r²SCAN predicts that a (100) slab of CsHIF7 (P-1, #2) (10.2 Å thin film) has a specific surface energy of 0.18 J/m^2.
HISS gives a (100) slab of Hg2ZnS3 (Cmc21, #36) (12.1 Å thin film) (remark: doubtful: it includes the strain energy of another functional's geometry) a specific surface energy of 0.24 J/m^2.
mBEEF gives a (110) slab of CaTcF6 (Fm-3m, #225) (8.8 Å thin film) (remark: doubtful: it includes the strain energy of another functional's geometry) a specific surface energy of 0.49 J/m^2.
PBEsol predicts that a (100) slab of In5P4As (I-4, #82) (4.7 Å thin film) has a specific surface energy of 0.93 J/m^2.
PBEsol predicts that the (010) surface of NaSr3Sb2H (Immm) (12.2 Å film) has a specific surface energy of 0.69 J/m^2.
BEEF-vdW predicts that a (110) slab of Sc2IrAl (P4/mmm, #123) (7.0 Å thin film) has a specific surface energy of 1.50 J/m^2.
r²SCAN gives a (11-20) slab of NaLiCuF6 (P312, #149) (10.1 Å thin film) a specific surface energy of 0.50 J/m^2.
HSE06 predicts that the (001) surface of Nb5Ru6Pt (Immm) (6.3 Å film) (remark: doubtful: it includes the strain energy of another functional's geometry) has a specific surface energy of 2.91 J/m^2.
HSE06 predicts that the (10-10) surface of Li3YAs2 (P-3m1) (10.9 Å film) has a specific surface energy of 1.23 J/m^2.
optPBE-vdW gives the (311) surface of L12 Ni3Fe (Pm-3m) (5.3 Å film) (remark: doubtful: it includes the strain energy of another functional's geometry) a specific surface energy of 2.48 J/m^2.
PET-OMat-S (machine-learned potential) predicts that a (110) slab of W3Cr2 (P4/mmm, #123) (6.4 Å thin film) has a specific surface energy of 3.19 J/m^2.
r²SCAN predicts that the (11-20) surface of CoCuSn4 (R-3m) (8.8 Å film) has a specific surface energy of 0.68 J/m^2.
When Ti (phase not stated) is measured, the mean surface energy is 1.7 J/m² (high temperature, printed temperature unit doubtful). LDA predicts that a (10-11) slab of Ti (titanium) (P6/mmm, #191) (11.4 Å thin film) (remark: doubtful: it includes the strain energy of another functional's geometry) has a specific surface energy of 2.33 J/m^2.
PET-OMAD-S (machine-learned potential) predicts that a (010) slab of Cs2NaVO4 (P21/m, #11) (15.3 Å thin film) has a specific surface energy of 0.33 J/m^2.
PET-OMat-S (machine-learned potential) gives a (010) slab of Al2AsSb (R-3m, #166) (9.5 Å thin film) a specific surface energy of 0.56 J/m^2.
PBEsol gives a (100) slab of YRh2B2C (I4/mmm, #139) (5.6 Å thin film) a specific surface energy of 2.22 J/m^2.
optPBE-vdW gives a (11-20) slab of SnSi3C (R3m, #160) (5.5 Å thin film) (remark: doubtful: it includes the strain energy of another functional's geometry) a specific surface energy of 0.90 J/m^2.
HSE06 predicts that a (10-10) slab of TaMo5 (P-3m1, #164) (3.9 Å thin film) (remark: doubtful: it includes the strain energy of another functional's geometry) has a specific surface energy of 3.27 J/m^2.
HSE06 predicts that a (11-20) slab of LaFe2Si (R3m, #160) (7.8 Å thin film) (remark: doubtful: it includes the strain energy of another functional's geometry) has a specific surface energy of 1.21 J/m^2.
PBEsol gives a (10-10) slab of PdRuF6 (R-3, #148) (4.3 Å thin film) a specific surface energy of 0.26 J/m^2.
r2SCAN+D3(BJ)-ATM predicts that a (010) slab of La2InGe (Amm2, #38) (6.9 Å thin film) (remark: doubtful: the cell's symmetry or starting geometry may have kept it from a lower structure) has a specific surface energy of 1.26 J/m^2.
r2SCAN+rVV10 predicts that the (110) surface of VMnFeGa (F-43m) (8.0 Å film) (remark: doubtful: it includes the strain energy of another functional's geometry) has a specific surface energy of 2.00 J/m^2.
HISS gives a (010) slab of Mg2GeO4 (magnesium orthogermanate) (Pbam, #55) (9.0 Å thin film) (remark: doubtful: it includes the strain energy of another functional's geometry) a specific surface energy of 1.41 J/m^2.
PBEsol predicts that the (11-20) surface of Ag3Cu2Al2 (R3m) (4.2 Å film) has a specific surface energy of 1.30 J/m^2.
PBEsol predicts that a (100) slab of VMo5 (Cmmm, #65) (4.4 Å thin film) has a specific surface energy of 3.07 J/m^2.
PET-OMat-S (machine-learned potential) predicts that a (110) slab of TaPd5Al4 (P4/mmm, #123) (4.2 Å thin film) has a specific surface energy of 1.38 J/m^2.
HSE06 gives a (100) slab of InGeTe3 (P21/m, #11) (11.1 Å thin film) (remark: doubtful: it includes the strain energy of another functional's geometry) a specific surface energy of 0.01 J/m^2.
PBEsol gives a (100) slab of In2PSb (C2, #5) (17.5 Å thin film) a specific surface energy of 0.56 J/m^2.
MACE-MPA-0 (machine-learned potential) gives a (100) slab of PtNi2Cu5 (I4/mmm, #139) (3.6 Å thin film) a specific surface energy of 1.64 J/m^2.
r2SCAN+rVV10 predicts that a (110) slab of VNiGe (Pnma, #62) (4.6 Å thin film) has a specific surface energy of 2.05 J/m^2.
r²SCAN gives a (100) slab of Rb2AgNbSe4 (Fddd, #70) (4.5 Å thin film) (remark: doubtful: it includes the strain energy of another functional's geometry) a specific surface energy of 0.93 J/m^2.
r²SCAN predicts that the (100) surface of BaPd2Sb2 (P4/nmm) (9.4 Å film) has a specific surface energy of 0.67 J/m^2.